{"compound": "SnZnS2", "space_group": "Cm", "system": "2D sheet, 1-layer slab", "method": "r²SCAN+D3(BJ)-ATM+SOC", "remark": "doubtful", "electron affinity χ [eV]": 4.03}
{"compound": "RaCa2As2", "space_group": "P-3m1", "system": "(11-20) surface, d_slab = 4.9 Å", "method": "PBEsol", "electron affinity χ [eV]": 2.34}
{"compound": "MnSn2O2Cl2", "system": "tellurium-on-chlorine substitution (Te_Cl) in a sheet, 1-in-10 replacement", "method": "HSE12", "remark": "not the ground state; doubtful", "electron affinity χ [eV]": 4.96}
{"compound": "Pb3Sn2S2Se3", "space_group": "R3m", "system": "(11-20) surface, 6.3 Å film", "method": "HSE06", "remark": "doubtful: the cells may differ in a second way, such as a distortion that only some of them made, so their differences needn't come from the stated change", "electron affinity χ [eV]": 3.71}
{"compound": "Rb4NiO4", "space_group": "C2/m", "system": "(010) surface, d_slab = 6.3 Å", "method": "r2SCAN", "electron affinity χ [eV]": 0.60}
{"compound": "BaSiSe3", "space_group": "C2/m", "system": "(001) surface, d_slab = 21.3 Å", "method": "LDA", "electron affinity χ [eV]": 2.99}
{"compound": "SrBiBS4", "space_group": "C2/m", "system": "(110) surface, d_slab = 11.2 Å", "method": "r2SCAN", "electron affinity χ [eV]": 3.34}
{"compound": "NaSbS2", "system": "(001) film, about 11 Å thick, with Ag for the outermost Na", "method": "HSE06", "electron affinity χ [eV]": 4.57}
{"compound": "orthorhombic BeSiN2", "system": "(100) surface, d_slab = 12.4 Å", "method": "BEEF-vdW", "electron affinity χ [eV]": 3.51}
{"compound": "Cs2KI3", "space_group": "P-3m1", "system": "(10-10) surface, d_slab = 13.6 Å", "method": "r2SCAN", "electron affinity χ [eV]": 1.92}
{"compound": "Cd4HgS3Te2", "space_group": "Cm", "system": "(010) surface, d_slab = 8.6 Å", "method": "BLYP", "electron affinity χ [eV]": 3.60}
{"compound": "SrO", "space_group": "P63/mmc", "system": "(10-11) surface, d_slab = 14.9 Å", "method": "r²SCAN+SOC", "electron affinity χ [eV]": 2.37, "expt.": "SrO (Fm-3m): electron affinity 1 eV"}
{"compound": "Cu2InAlSe4", "space_group": "I-42m", "system": "(100) surface, 5.7 Å film", "method": "r2SCAN", "electron affinity χ [eV]": 4.01}
{"compound": "LaLu2AlO6", "space_group": "Pmn21", "system": "(010) surface, d_slab = 11.1 Å", "method": "r²SCAN+D3(BJ)", "electron affinity χ [eV]": 1.45}
{"compound": "Pb5Se3Te2", "space_group": "Immm", "system": "(010) surface, 12.5 Å film", "method": "LDA", "electron affinity χ [eV]": 3.95}
{"compound": "LaCO", "space_group": "C2/m", "system": "(010) surface, 5.9 Å film", "method": "LDA", "electron affinity χ [eV]": 1.79}
{"compound": "Ga4BAs4Sb", "space_group": "R3m", "system": "(11-20) surface, d_slab = 5.9 Å", "method": "r2SCAN", "electron affinity χ [eV]": 4.50}
{"compound": "ZnAlAsSe", "space_group": "R3m", "system": "(11-20) surface, d_slab = 8.0 Å", "method": "PBEsol", "electron affinity χ [eV]": 3.84}
{"compound": "Cd5SSeTe3", "space_group": "R3m", "system": "(11-20) surface, d_slab = 6.7 Å", "method": "PBEsol", "electron affinity χ [eV]": 3.96}
{"compound": "Ra2Sn", "space_group": "Fm-3m", "system": "(111) surface, 19.6 Å film", "method": "HSEsol", "electron affinity χ [eV]": 2.01}
{"compound": "ordered GaTe0.5Se0.5", "space_group": "C2/m", "system": "2D sheet, thickness of 3 layers", "method": "HSE12", "electron affinity χ [eV]": 3.77}
{"compound": "TiPtO4", "space_group": "I41md", "system": "(110) surface, d_slab = 13.8 Å", "method": "r2SCAN", "electron affinity χ [eV]": 6.47}
{"compound": "ordered Sn0.75Ge0.25O2", "space_group": "Immm", "system": "(001) surface, d_slab = 10.0 Å", "method": "HSE06", "electron affinity χ [eV]": 5.76}
{"compound": "In4AlP2Sb3", "space_group": "C2", "system": "(100) surface, d_slab = 9.7 Å", "method": "HSE06", "electron affinity χ [eV]": 3.17}
{"compound": "WMoS3Se", "space_group": "Pmn21", "system": "sheet, 2 layers", "method": "r²SCAN+D3(BJ)", "remark": "doubtful", "electron affinity χ [eV]": 4.64}
{"compound": "KNaLaNbO5", "space_group": "P4/nmm", "system": "(100) surface, d_slab = 5.8 Å", "method": "r²SCAN+rVV10", "electron affinity χ [eV]": 1.99}
{"compound": "ordered Ga0.5Al0.5Sb", "space_group": "Pca21", "system": "(100) surface, d_slab = 15.0 Å", "method": "optB88-vdW", "electron affinity χ [eV]": 4.28}
{"compound": "Pb3Sn3S2Se4", "space_group": "P-3m1", "system": "(10-10) surface, d_slab = 3.6 Å", "method": "HISS", "electron affinity χ [eV]": 3.68}
{"compound": "TaMoReSe6", "space_group": "Cm", "system": "2D sheet, thickness of 3 layers", "method": "HSE12", "remark": "doubtful", "electron affinity χ [eV]": 4.04}
{"compound": "In2Sb4Se4Te5", "space_group": "Cm", "system": "sheet, 1 layer", "method": "MGGAC", "electron affinity χ [eV]": 4.75}
{"compound": "MgBeZn2O4", "space_group": "I-42m", "system": "(100) surface, 4.4 Å film", "method": "BEEF-vdW", "electron affinity χ [eV]": 5.45}
{"compound": "LiFeO3", "space_group": "Pnna", "system": "(100) surface, d_slab = 7.1 Å", "method": "r²SCAN+rVV10", "remark": "not the ground state", "electron affinity χ [eV]": 6.69}